First-principles data

According to r2SCAN meta-GGA, ScTa2Al4 (I4/mmm, no. 139) has a density of states within about 0.4 eV of the Fermi level of 0.422 states/eV per atom.